First-principles data

| compound | space group | system | theory | remark | result |
|---|---|---|---|---|---|
| elementary step SiF2I2* + * → SiF2I* + I* on C54-TiSi2(111) with Si termination | - | - | rev-vdW-DF2 | not checked against measurements | reaction energy relative to isolated adsorbed species, without coadsorbate interactions -1.11 eV |
| (11-20) twin boundary of WC-structured TaN | - | - | r2SCAN | not checked against measurements | work of separation 5.83 J/m² |
| CCHCHCHCCHC* fragmentation step giving CCHCHCHC* + CHC* on an Ni(111) slab | - | - | rev-vdW-DF2 | - | d(C–C) at the saddle point for the bond being cleaved 1.98 Å; modulus of the imaginary harmonic frequency of the transition structure on a rigid slab 252 cm⁻¹; net QTAIM charge on the adsorbate in the transition state -1.30 e; ΔE_ZPE‡ for the forward reaction -0.08 eV |
| amorphous In-Zn oxide (In:Zn = 1:1) | - | Zn atom (neighbours O at 1.94, 1.95, 1.97 and 2.03 Å; nearest metal Zn at 2.82 Å; 4.09 Å from the defect) at interstitial H (charge 0; as H on metal; nearest metals Zn at 1.7 Å, In at 2.1 Å, Zn at 2.4 Å, Zn at 2.9 Å and In at 3.0 Å) | LAK on r2SCAN geometries | a learned potential made the glass; the structure isn't a minimum in HSE06; the isotropic part lacks core polarization; this form is never the stable one in HSE06 | ⁶⁷Zn isotropic hf coupling 1.6 MHz; smallest-magnitude principal component of the zinc-67 hyperfine interaction 0.9 MHz; principal ⁶⁷Zn hyperfine coupling constant of intermediate magnitude -1.0 MHz; largest-magnitude principal value of the ⁶⁷Zn hyperfine tensor 4.7 MHz |
| gas-phase reaction Ga(allyl)3 → Ga(allyl)2 + allyl | - | - | r2SCAN-D4//PBE0-D3(BJ) | not checked against measurements | BDE_298 205.8 kJ/mol |
| interstitial H in amorphous In-Ga-Zn oxide (In:Ga:Zn = 2:1:1) | - | 171-atom sample no. 2 | HSE06 | a learned potential made the glass; the activation energy is too high, to judge by measurements | activation energy for long-range migration out of the deepest trap site, charge +1 1.22 eV |
| gas-phase decomposition of the Ta(SiH3)F4⁻ anion to SiH3⁻ and neutral TaF4 | - | - | ωB97M-V//ωB97X-D3(BJ) | not checked against measurements | energy of dissociation at 0 K 2.42 eV |
| bare Pt(111) surface | - | reaction Ru(tmm)(CO)3 → Ru(tmm)(CO)2* + CO* (Ru(tmm)(CO)3 = tricarbonyl(trimethylenemethane)ruthenium) at a full inhibitor layer of ethanol (bound by EtOH → C2H5O* + ½ H2; 4.2 per nm²), less one molecule per cell,, lateral cell area 1.67 nm², under 10 Pa of gas | transition-state theory on r2SCAN+rVV10 | not checked against measurements; from a constrained structure, not a true saddle; the top may be a constrained point on the way into the layer; with estimated vibrations | log10(A / s⁻¹) for the reaction from the adsorbed state at 250 °C 12.1; log10 of the surface reaction rate constant relative to the adsorbed state, k in s⁻¹, T = 250 °C 4.1 |
| clean amorphous InGaZnO4 | - | Cl atom (bonded to Ta, and to Ga of the surface) of intact adsorbed TaCl5, adsorption density 0.86 nm⁻² | PBEsol ΔSCF on r2SCAN+rVV10 geometries | its lab check passed, but had no case like this; one small patch, and a learned potential made the glass; partly dissociated, with a bond stretched by over 18%; a bond of the surface opens | Cl 2p3/2 binding energy (referenced to the vacuum level of the adsorbate-free surface, calibrated to one measured line) 205.37 eV |
| Nb | No. 229 | interstitial H diffusion, without tunneling correction | r2SCAN+rVV10 + harmonic transition-state theory on rescaled r2SCAN geometries and vibrations | the same calculation in r2SCAN missed its lab check on activation energies; rough, as the barrier is comparable to kT | log10 of the diffusion coefficient in m²/s at 100 °C -8.6; log10 of the diffusion coefficient in m²/s at 400 °C -7.7; log10 of the diffusion coefficient in m²/s at 800 °C -7.3; apparent activation energy of the diffusion coefficient at 400 °C 0.15 eV; base-10 logarithm of the Arrhenius prefactor for diffusion in m²/s at 400 °C -6.7 |
| aqueous-phase reaction between HF and Si(OH)3(SiH3) forming SiF(OH)3 and SiH4 | - | 1 molar in pure water, molecules treated as undissociated, explicit solvent omitted | DLPNO-CCSD(T)/CBS//B3LYP-D4 plus ωB97M-V/SMD solvation | checked against only a few measurements; the continuum hydrates HF too weakly | ΔG of reaction (25 °C) -160.9 kJ/mol |
| Mo(110), with half a layer of O in threefold hollows (2×1) | - | O atom (in CHO2; bonded to C, and to 2 Mo of the surface) of reacted HCOOH (split into CHO2 (on Mo) and H (on O)), coverage 0.89 per nm² | r2SCAN+rVV10 | other products may be lower | length of the O–C bond 1.27 Å; shortest adsorbate–surface O–Mo distance 2.18 Å; length of the longest bond from oxygen to surface molybdenum 2.47 Å; z − z(top heavy atom of the adsorbate-free surface) 0.8 Å |
| Cu | No. 225 | pair of substitutional Mg and Cl atoms on the Cu sublattice, supercell size: 108 sites | r2SCAN | this method missed its lab check on indium's pairs in Cu and Ag | binding energy (most stable structure identified, positive for attraction and negative for repulsion) 0.232 eV |
| O vacancy occupied by two H in amorphous In-Ga-Zn oxide with In:Ga:Zn = 1:4:1 | - | site mean | r2SCAN + transition-state theory | a learned potential made the glass; not checked against measurements | log10 of the lowest-barrier hop rate per second, two H on metals → one H on metal + hydroxyl, charge 0, 100 °C 0.2; log10 of the lowest-barrier hop rate per second, two H on metals → one H on metal + hydroxyl, charge 0, 250 °C 3.9; log10 of the lowest-barrier hop rate per second, two H on metals → one H on metal + hydroxyl, charge 0, 400 °C 6.0 |
| loss of one I atom from adsorbed CH3I to the Ir(111) surface, leaving CH3* and I* | - | - | RPBE//rev-vdW-DF2 | - | activation energy from the adsorbed reactant 0.73 eV; TS energy vs. gas-phase reactant 0.46 eV |
| Ga(NMe2)3 adsorbed on hydroxylated α-Al2O3(0001), with 15.3 bridging OH per nm² | - | undissociated, 0.73 molecules/nm² | r2SCAN+rVV10 | - | shortest bond from adsorbate Ga to surface O 2.04 Å; length of the shortest O-H···N H-bond, measured from the surface H atom to the acceptor 1.66 Å; largest change in Ga-N bond length on adsorption 0.109 Å; largest change in C-N bond length on adsorption 0.014 Å |